Crystal	Space group	System	Functional	Remark	Result
Sr3HfFe2O9	P-3m1, trigonal	-	DFT-PBEsol	doubtful: the moment doesn't fit the electron count, so bands are partly filled on this k-mesh	density of states within about 0.4 eV of the Fermi energy 0.303 states/eV per atom; spin polarization P close to the Fermi level -22.10 %; maximum local spin moment 2.333 μB
Sr4Mg2In6Al7Cd	P-42m	far pair	HISS	-	density of states within about 0.4 eV of the Fermi energy 0.222 states/eV per atom
Ru3Pt2	I4/mmm, tetragonal	neutral Ru-on-Pt antisite (Ru_{Pt}), 25-atom supercell	GAM	-	density of states within about 0.4 eV of the Fermi energy 1.197 states/eV per atom
L21 TiCu2Al	-	Ga on the Ti site (Ga_{Ti}), site fraction 1/8	HSEsol	-	density of states within about 0.4 eV of the Fermi energy 0.299 states/eV per atom
Co5Pt2Pd	I4/mmm, tetragonal	-	r2SCAN+rVV10	-	density of states within about 0.4 eV of the Fermi energy 0.831 states/eV per atom; spin polarization P close to the Fermi level -70.76 %; maximum local spin moment 2.173 μB
CaLa2SbN	P4/mmm, tetragonal	-	rev-vdW-DF2	-	density of states within about 0.4 eV of the Fermi energy 0.651 states/eV per atom
Ru4Zn2SnGe	P4/mmm, tetragonal	neutral Ge-on-Zn antisite (Ge_{Zn}) (8-fold site), 32-atom supercell	hybrid DFT (HSE06)	-	density of states within about 0.4 eV of the Fermi energy 0.572 states/eV per atom
W3Mo	I4/mmm, tetragonal	neutral vacant W site (Va_{W}) (site 3 of 3), 32-atom supercell	DFT-PBEsol	-	density of states within about 0.4 eV of the Fermi energy 0.539 states/eV per atom
Pt5S4Se3Te3	P3m1, trigonal	neutral Se-on-Pt antisite (Se_{Pt}) (site 1 of 5), 45-atom supercell	rVV10	doubtful: the average over energy may be far from the value at the Fermi level itself, and can even change the other way	density of states within about 0.4 eV of the Fermi energy 0.315 states/eV per atom
MgY3Ag4	P4/mmm, tetragonal	-	r2SCAN+SOC	-	density of states within about 0.4 eV of the Fermi energy 0.677 states/eV per atom
Pd3Ag4	Immm, orthorhombic	-	BEEF-vdW	-	density of states within about 0.4 eV of the Fermi energy 0.451 states/eV per atom
Ca6Al2O	C2/m, monoclinic	neutral vacant Al site (Va_{Al}), 36-atom supercell	DFT (r2SCAN)	-	density of states within about 0.4 eV of the Fermi energy 0.630 states/eV per atom